monoclinic zirconium dioxide (P21/c), gallium replacing zirconium next to gallium replacing zirconium (Ga_Zr–Ga_Zr), charge -1, spin 1/2, about C1 symmetry, nucleus: Zr with 7 O at 2.03 to 2.29 Å, 2.2 Å from the atom with the most spin | r²SCAN on HSE06 geometries (remark: this charge is never the stable one) | quadrupole coupling eQVzz/h of ⁹¹Zr: 30.1 MHz | net spin on the atom (in its Voronoi cell): -0.009 electrons
HfZrO4 (Pc), Ga on Hf's site next to W on Hf's site, polar orthorhombic phase, Hf and Zr in alternate (001) planes, charge -1, spin 1, about C1 symmetry, nucleus: Zr with 7 O at 2.08 to 2.29 Å, 3.38 Å from the atom with the most spin | r²SCAN on HSE06 geometries (remark: not checked against measurements) | quadrupole coupling eQVzz/h of ⁹¹Zr: 26.5 MHz
zircon (ZrSiO4), nitrogen replacing oxygen next to lanthanum replacing zirconium (N_O–La_Zr), charge 0, spin 1, about Cs symmetry, nucleus: Zr with 7 O at 2.05 to 2.30 Å and 1 N at 2.29 Å, 2.29 Å from the atom with the most spin | HSE06 (remark: the ground state is unsure) | quadrupole coupling eQVzz/h of ⁹¹Zr: -21.0 MHz | field-gradient asymmetry η: 0.87 | net spin on the atom (in its Voronoi cell): -0.019 electrons | net s spin on the atom (in its PAW sphere): -0.004 electrons | net p spin on the atom (in its PAW sphere): -0.001 electrons | net d spin on the atom (in its PAW sphere): -0.014 electrons